Task: estimate the ωB97M-V//ωB97X-D3(BJ) result for the gas-phase dissociative ionization e⁻ + LaEt3 → LaEt2 + C2H5⁺ + 2 e⁻ (remark: not checked against measurements).
Answer: minimum energy thermochemically required for the reaction at 0 K 10.79 eV

Q: What does rev-vdW-DF2 give for the dissociation of adsorbed SiHCl3 into adsorbed SiCl3 and H on the Cl-covered, Si-terminated Mo3Si(110) surface (8.9 Cl nm⁻²) (1.35 nm² cell) (remark: the layer rearranges into a higher form than its reference, and a lower one may exist; DFT didn't follow the whole path)?
A: The TS Si···H distance (bond cleavage) is 1.66 Å, the imaginary frequency of the transition state (magnitude, rigid slab) is 90 cm-1, the net Bader charge of the adsorbate at the transition state is -0.14 e and the zero-point vibrational energy correction to the forward reaction barrier is -0.05 eV.

Task: estimate the rev-vdW-DF2 result for atomic I adsorbed on Ru/Si-terminated CsCl-type RuSi(110) precovered with 5.1 I per nm² (0.97 nm² cell) (remark: this method missed its lab check on clean surfaces).
Answer: E_ads (negative if bound) -1.98 eV and adsorption energy difference from the bare surface (positive if weaker) 0.74 eV

Q: What does HSE06 on r2SCAN geometries give for substitutionally Si-doped MgZnO2 (Pmc21, 6.25% of Zn sites, 1.3×10²¹ cm⁻³) (ordered alloy, periodic array of neutral dopants, at the undoped r2SCAN lattice, no spin-orbit coupling) (remark: not checked against measurements)?
A: The E_V(doped) − E_V(undoped) with the host cores aligned is -0.033 eV, the unfolded weight at the valence band edge E_v is 85 %, the Si-projected weight of the valence-band edge is 0.0 %, the ΔE_C on doping (host-core aligned) is -0.389 eV, the unfolded spectral weight of the conduction band minimum is 98 % and the fraction of the conduction band edge state on silicon is 1.2 %.

Task: estimate the r2SCAN ΔSCF on r2SCAN+rVV10 geometries result for an Al atom (bonded to 3 N, and to Co of the surface) of intact adsorbed Al(NMe2)3 on pristine CoSi2(111) terminated by a complete Si–Co–Si triple layer (coverage 0.91 per nm²) (remark: its lab check passed, but had no case like this; its calibration, in a metal, may not carry over).
Answer: Al 2p3/2 core-level binding energy relative to E_F (calibrated against one experimental peak) 73.21 eV

Q: What does r²SCAN give for an O atom (of a hydroxyl; neighbours Ga at 1.87 Å (which has 4 O), In at 2.24 Å (6 O), Zn at 2.49 Å (4 O); H at 0.973 Å; 0.97 Å from the defect) at interstitial H (charge +1; as a hydroxyl; nearest metals Ga at 2.3 Å, Ga at 2.6 Å, In at 2.7 Å, Zn at 3.0 Å and Ga at 3.2 Å) in amorphous oxide with a metal composition of In:Ga:Zn = 1:4:1 (remark: not checked against measurements; a learned potential made the glass; without the cell's charged background, about 0.2 eV higher per unit of positive charge; with the core hole its sign may differ)?
A: The ΔE_B(O 1s, initial state) with respect to the pristine-film O average is 1.62 eV and the O 1s binding energy shift without final-state effects, relative to the same atom in the absence of the defect is 1.82 eV.

Q: What does r2SCAN+rVV10 give for the reaction Hf-O + H2S → Hf-SH + H-O of one molecule with one Hf-O bond in amorphous HfO2 (at one 2.08 Å bond picked for a low transition state and for a low product, with the attacked Hf bonded to 6 O, and the leaving O to 3 Hf at angles of 106° and 147° to the bond, with the molecule beside it, before it reacts) (remark: a learned potential made the glass; other bonds change too)?
A: The r(Hf_attacked–O_leaving) is 2.08 Å, the Hf···S separation of the attacked centre and the guest molecule's S is 2.76 Å, the S–H distance (S from the molecule, H the transferred atom) is 1.38 Å and the leaving O–transferred H separation is 3.04 Å.

Q: What does r2SCAN+rVV10//rev-vdW-DF2 give for SiH2I2* dissociation into SiHI2* and H* on the Si-terminated (112) surface of tetragonal MoSi2 with 6.5 preadsorbed Br atoms per nm² (1.24 nm² cell) (remark: the same calculation in rev-vdW-DF2 missed its lab check on clean surfaces' barriers; the surface itself rearranges; the layer has a lower arrangement that the search missed; the layer rearranges into a higher form than its reference, and a lower one may exist)?
A: The forward activation barrier from the adsorbed reactant is 1.52 eV.

Task: estimate the r2SCAN+rVV10 result for 4H-SiC(0001) with one H per top Si atom, after an uptake of 3.1 HCl nm⁻² (0.98 nm² cell) (remark: a rebuilt layer, which a real surface needn't reach; on the hexagonally stacked one of this polytype's two terraces).
Answer: average Bader charge before modification on lifted surface C bonded to 2 added H -2.89 e, ⟨q_Bader⟩ after modification, lifted surface C bonded to 2 added H -0.75 e, d_avg of uncleaved carbon–silicon back bonds before the surface is modified (surface C subsequently raised and coordinated by 2 added H) 1.879 Å and average post-modification C–Si bond distance over the unbroken backbonds of lifted surface C coordinated to 2 added H 1.871 Å

Q: What does r2SCAN+rVV10 give for initially bare GaN(10-10), after replacing 2 N by 3 O at 2.0 places per nm² (0.99 nm² cell)?
A: The initial mean Bader charge of surface Ga later bonded to 2 added O is 1.60 e, the mean net atomic charge (Bader) after modification, surface Ga with 2 added O neighbors is 1.78 e, the avg. Ga-N back bond length, surface before modification, intact bonds, surface Ga with 2 added O is 1.926 Å and the mean Ga–N back-bond length after modification, intact back bonds of surface Ga bonded to 2 added O is 1.960 Å.

Task: estimate the r2SCAN+rVV10 result for HBr/Y2O3(111) (bixbyite phase, coverage 6.2 nm⁻², clean starting surface) (1.94 nm² cell) (remark: a rebuilt layer, which a real surface needn't reach; from a provisional projection).
Answer: mean H-O ICOHP for added hydrogen bonded to 1 O -9.08 eV and mean H-O bond order (ICOBI) for added H bonded to 1 O 0.75

Q: What does RPBE//rev-vdW-DF2 give for bond scission in Al(CH3)3* to give Al(CH3)2* and CH3* on Mo(110) with a pre-existing N(CH3)2 adlayer of density 4.5 nm⁻² (1.12 nm² cell) (remark: the layer rearranges into a higher form than its reference, and a lower one may exist; the barrier may be far too high, as the top wasn't joined to the reactant; no saddle, as the path falls straight to the products)?
A: The E_a,app along the proposed path (gas-phase reactant as reference) is 3.28 eV.

Task: estimate the harmonic transition-state theory on optB88-vdW//rev-vdW-DF2 result for the reaction Ru(PhEt)(chd)* → Ru(PhEt)* + chd* on Ru(0001) precovered with 3.8 NH per nm² (1.59 nm² cell, PhEt: ethylbenzene, chd: 1,3-cyclohexadiene) (remark: the same calculation in rev-vdW-DF2 missed its lab check on clean surfaces' barriers; the path may rise further; only an estimate, as no saddle converged; may be too fast, as any rise to the separated fragments isn't counted).
Answer: log10(k_1/s⁻¹), forward step, T = 200 °C -5.7, log10(k_1/s⁻¹), forward step, T = 300 °C -2.7, log10(k_1/s⁻¹), forward step, T = 400 °C -0.6 and decadic logarithm of the reactive sticking coefficient at 300 °C in the absence of blocking by the layer -9.7

Q: What does transition-state theory on HSE06//r2SCAN+rVV10 with r2SCAN+rVV10's prefactor give for Ti/ML-WS2 (single adatom) at 3% biaxial tension (remark: the same calculation in r2SCAN+rVV10 missed its lab check on barriers; the program warned about an electronic state; may depend on the cell and k-mesh)?
A: The surface-diffusion hop rate per path, lowest-barrier direction, 25 °C is 870000 s⁻¹, the surface-diffusion hop rate per path, lowest-barrier direction, 100 °C is 2e+07 s⁻¹, the surface-diffusion hop rate per path, lowest-barrier direction, 250 °C is 7.3e+08 s⁻¹ and the surface-diffusion hop rate per path, lowest-barrier direction, 400 °C is 5.4e+09 s⁻¹.

Q: What does r²SCAN give for an O vacancy close to the interface of a HfO2/SiO2 gate stack on Si0.75Ge0.25(001) biaxially strained to match Si (0.7 Å into the amorphous SiO2 from interface 1, the upper (001) face of Si0.75Ge0.25 against SiO2, total charge 0, reaction: Si-Si + H2O → Si-OH + H-Si) (remark: one path at one site in one model; only H's modes are counted, with one too many at the saddle; not checked against measurements)?
A: The ΔE_ZPE‡ (forward, H) is -0.087 eV, the ΔZPE of the forward barrier for D is -0.061 eV, the ΔZPE of the reverse barrier with hydrogen is -0.017 eV, the ZPE correction to the reverse activation energy (D) is -0.012 eV, the zero-point energy of the products minus that of the reactants, with hydrogen is -0.069 eV and the zero-point energy contribution to ΔE of reaction, with deuterium is -0.049 eV.

Task: estimate the PBE0-D3(BJ)/SMD//B3LYP-D4 with no outer waters result for the aqueous conversion of [TaO(C6H4NO2)(OH)3]⁻ (distorted octahedral, singlet, ligand bound by 1 carboxyl O and 1 ring N) to [Ta(C6H4NO2)(OH)5]⁻ (pentagonal bipyramidal, singlet, ligand bound by 1 carboxyl O and 1 ring N) (balanced by liquid water; ligand, in any protonation state: picolinate) (remark: not checked against measurements).
Answer: standard Gibbs energy change at 25 °C 30.4 kJ mol⁻¹

Q: What does PBEsol on HSE06 geometries give for Cl incorporated on the O sublattice neighboring F incorporated on the O sublattice (ClO–FO) in monoclinic ZrO2 (charge +1, spin 1/2, on the O site with 3 Zr at a mean 2.09 Å and the O site with 3 Zr at a mean 2.09 Å, about C1 symmetry, nucleus: O with 4 Zr at 2.14 to 2.27 Å, 2.17 Å from the atom with the most spin)?
A: The ¹⁷O Fermi contact term is 2.67 MHz, the anisotropic ¹⁷O hyperfine coupling constant b (A∥ = a + 2b) is -2.79 MHz, the quadrupolar coupling constant χ of oxygen-17 is -0.79 MHz and the Voronoi atomic spin population ρ is 0.033 electrons.

Task: estimate the LAK on r2SCAN geometries result for an O atom (bonded to 1 Ga and 3 Zn; 3.90 Å from the defect) at an O vacancy holding one H (charge -1; as H on metal; the missing O was bonded to 1 Ga and 3 Zn; nearest metals Zn at 1.7 Å, Ga at 1.9 Å, Zn at 1.9 Å, Zn at 2.0 Å and Zn at 3.5 Å) in a-GaZnO (Ga:Zn = 1:2) (remark: such values missed their lab check; a learned potential made the glass; it may ionize in a larger cell; metals trap two of the electrons, and in HSE06 such forms are almost never as stable as charge +1).
Answer: ¹⁷O C_Q 2.48 MHz

Task: estimate the transition-state theory on rev-vdW-DF2 on r2SCAN+rVV10 geometries result for one Cl atom on free-standing graphene with a divacancy whose 4 rim atoms are replaced by O (remark: not checked against measurements; bonds of the sheet break open; the atom probably desorbs more easily than it passes; rough, by a factor of ten or more; no tunnelling).
Answer: log10 k (k in s⁻¹) for crossing the sheet's penetration barrier at 25 °C, starting from the landing site -30.5 and log10 k (k in s⁻¹) for crossing the sheet's penetration barrier at 400 °C, starting from the landing site -6.9

Task: estimate the rev-vdW-DF2 result for a bilayer of ZrSSe (S-Zr-Se from the bottom) in AbC AcB stacking (sites lettered from the bottom, anions in capitals) (remark: not checked against measurements; sensitive to the choice of valence shells).
Answer: distance from the top atomic plane of the lower layer to the bottom atomic plane of the upper layer 3.038 Å

Task: estimate the result of a mean-field microkinetic model on optB88-vdW//rev-vdW-DF2 (worse than guessing on published processes) for thermal ALD of ZrSi2 on Si-terminated ZrSi2(021) (axes c < a < b) from Zr(N(CH3)2)3Cp, then SiH2Cl2 (doses: 10 Pa for 2 s then 100 Pa for 10 s, with 5 s purges) (remark: this model missed its lab check; the model has no sink for the precursor's carbon, so any that stays limits growth; some by-products' volatility is assumed; no growth of ZrSi2, with solid SiC favoured; that may be false, as this functional puts deposition too far uphill).
Answer: net number of Si atoms deposited per unit area per cycle at 200 °C 0.00 atoms/nm², net number of Zr atoms deposited per unit area per cycle at 200 °C 0.00 atoms/nm², net number of Si atoms deposited per unit area per cycle at 300 °C 0.00 atoms/nm², net number of Zr atoms deposited per unit area per cycle at 300 °C 0.00 atoms/nm², net number of Si atoms deposited per unit area per cycle at 400 °C 0.0083 atoms/nm² and net number of Zr atoms deposited per unit area per cycle at 400 °C 0.00 atoms/nm²

Task: estimate the r2SCAN+rVV10 result for an Al atom (bonded to H and 2 C, and to Cl of the surface) of intact adsorbed AlHMe2 on Si(100)-(2×1) with the dangling bond of every dimer atom saturated by one Cl (coverage 0.85 per nm²) (remark: at best metastable, as a reacted form is lower).
Answer: Al–H bond length 1.64 Å, Al–C bond length 1.95 Å, r(Al_ads–Cl_surf) 2.53 Å and height along the surface normal, measured from the adsorbate-free slab's topmost heavy atom 1.4 Å

Task: estimate the r2SCAN with HSE06 band edges result for Sr incorporated on the Cd sublattice (SrCd) in zinc blende CdS (No. 216) (with the pure elements as reservoirs) (remark: not checked against measurements).
Answer: midgap formation energy -2.27 eV and preferred defect charge q with the electron chemical potential at mid-gap 0.00 e

Task: estimate the PBE0-D3(BJ)//ωB97X-D3(BJ) result for the gas-phase protolysis SiHCl2NH2 + NH3 → SiCl2(NH2)2 + H2 (remark: the same calculation in ωB97M-V missed its lab check on activation energies).
Answer: enthalpic barrier at 298 K from infinitely separated reactants along the singlet reaction path 112.1 kJ mol⁻¹

Task: estimate the transition-state theory on r2SCAN+rVV10 result for a single Hf atom adsorbed on TiN(111) with a complete O overlayer at the bulk-continuation N sites (remark: this method missed its lab check on barriers; an idealized termination; the prefactor is assumed, and may be tenfold off).
Answer: surface-diffusion hop rate per path, lowest-barrier direction, 25 °C 1.2e-08 s⁻¹, surface-diffusion hop rate per path, lowest-barrier direction, 100 °C 0.00022 s⁻¹, surface-diffusion hop rate per path, lowest-barrier direction, 250 °C 17 s⁻¹ and surface-diffusion hop rate per path, lowest-barrier direction, 400 °C 9500 s⁻¹

Q: What does HISS give for substitutional Cl on the O site in amorphous Ga-Zn-O (Ga:Zn = 2:1) (at an O site originally bonded to Ga at 1.86 Å, Ga at 1.92 Å, Ga at 2.02 Å) (remark: a learned potential made the glass; not checked against measurements; one site in one model)?
A: The Fermi level, counted upwards from the conduction band minimum, at which the ion takes two electrons and parts into a neutral O vacancy and a distant ion (charge +1) is 0.45 eV.

Q: What does r2SCAN+rVV10 + harmonic transition-state theory on rescaled r2SCAN geometries and vibrations give for interstitial Br (Br_i) diffusion in TaN (No. 189) (at rest Br takes a site of N and pushes that atom out, in the slowest direction, within the (001) plane) (remark: not checked against measurements; the small cell strains the interstitial, raising its energy; the small cell strains the saddle, raising its energy; one saddle of the network is mostly a move of host atoms, with an assumed prefactor; a lower path may have been missed; most of the impurity would be trapped at vacancies, so a measured diffusivity would be lower)?
A: The log10 of the diffusion coefficient in m²/s at 100 °C is -72.4, the log10 of the diffusion coefficient in m²/s at 400 °C is -42.7, the log10 of the diffusion coefficient in m²/s at 800 °C is -28.9, the diffusion E_a (local Arrhenius slope, 400 °C) is 4.93 eV and the log₁₀ of the diffusivity prefactor in m²/s at 400 °C is -5.8.

Task: estimate the HSE06 result for B incorporated on the Si sublattice neighboring Ti incorporated on the Hf sublattice (BSi–TiHf) in hafnon (HfSiO4) (charge 0, spin 1/2, about Cs symmetry, nucleus: B with 3 O at 1.40 Å, part of the defect, 2.27 Å from the atom with the most spin) (remark: a lower, rearranged state exists; in a test radical the isotropic part was over 25% off the all-electron value).
Answer: isotropic ¹¹B hyperfine coupling constant -0.34 MHz and dipolar hyperfine coupling T of ¹¹B (A∥ = a_iso + 2T) 1.61 MHz

Task: estimate the HSE06 + one-dimensional multiphonon theory result for La incorporated on the Hf sublattice (LaHf) in HfZrO4 (No. 7) (net spin 3 μB at charge +2 and 2 μB at charge +1) (remark: the same atoms are lower as another defect; the spin is unsure; the host also self-traps holes; such values missed their lab check badly, and real capture can be far faster).
Answer: hole capture cross section by direct multiphonon emission at 300 K for the defect in charge state +1 9.6e-18 cm², hole capture cross section by direct multiphonon emission at 150 K for the defect in charge state +1 7.1e-19 cm², hole capture cross section by direct multiphonon emission at 450 K for the defect in charge state +1 3.4e-17 cm², direct multiphonon hole capture coefficient at 300 K for the defect in charge state +1 7.1e-11 cm³/s and E_a of the hole-capture cross-section σ_p(T) around 300 K (initial charge state q = +1) 0.09 eV

Task: estimate the transition-state theory on r2SCAN+rVV10 result for In/Au(111) (single adatom, B step, triangular microfacet) (remark: this method missed its lab check on barriers; the prefactor is assumed, and may be tenfold off).
Answer: Γ_ex per path for step descent at 25 °C 9.9e+08 s⁻¹, Γ_ex per path for step descent at 100 °C 4.1e+09 s⁻¹, Γ_ex per path for step descent at 250 °C 2e+10 s⁻¹ and Γ_ex per path for step descent at 400 °C 5e+10 s⁻¹

Q: What does ωB97X-D3(BJ) give for the transition state of the gas-phase protolysis Ru(CH3)Cp(CO)2 + CH3OH → Ru(CH3O)Cp(CO)2 + CH4 (singlet path, step 2 of 2)?
A: The r(H–C) for the bond made in the reaction is 1.10 Å and the Mayer bond order for the hydrogen–carbon bond established in the course of the reaction is 0.99.

Q: What does ωB97M-V/SMD//B3LYP-D4 give for Al–O bond cleavage in AlF2(H2O)-OAl(OH)2(H2O) (a cluster model of Al2O3) by F⁻ in aqueous solution (3 further explicit waters, etchant at 1 mol/L, a path on which the metal first binds the new group) (remark: this method missed its lab check; the metal has fewer neighbors than in many solids, so may react far more easily than its film; the metal may hold too few waters; ωB97M-V's barriers on metals are below measured ones; forms with a further bridge, which can be much lower, were left out)?
A: The gas-phase electronic energy component of the Gibbs free energy of activation at 25 °C is 89.8 kJ mol⁻¹, the solvation part of ΔG_act (continuum model, T = 25 °C) is -35.4 kJ mol⁻¹, the zero-point energy contribution to the Gibbs free energy of activation at 25 °C is -13.3 kJ mol⁻¹, the thermal enthalpy term in the activation free energy at 25 °C is 1.3 kJ mol⁻¹ and the −TΔS‡ at 25 °C is -3.8 kJ mol⁻¹.